Calculated properties

With r²SCAN+rVV10 with HSE06 band edges, we obtain for P31c Si3N4(10-10) on Fd-3m Ge(110) a VBM of Si3N4 relative to Ge of -2.10 eV and a CBM of Si3N4 relative to Ge of 3.37 eV.
With r2SCAN meta-GGA, we obtain for Cu alloyed with N (T = 400 K) a GB segregation free energy of -0.633 eV, an E_seg,min of -0.872 eV and a solute relaxation volume of 9.88 Å³.
Calculations on fcc lead (100) deposited on fcc platinum (100) with r²SCAN+rVV10 yield a work of separation W_sep of 3.13 J m-2, a closest atomic contact across the interface of 2.61 Å and a Φ(Pb) − Φ(Pt) of -1.85 eV.
With r²SCAN+rVV10, we obtain for the osmium (0001)/1L gallium telluride contact an ideal work of separation (unrelaxed) of 1.24 J m-2, an out-of-plane spacing between the 2D layer and the electrode of 2.53 Å, a WF of the contact of 5.50 eV and a sheet-induced vacuum level shift of -1.18 eV.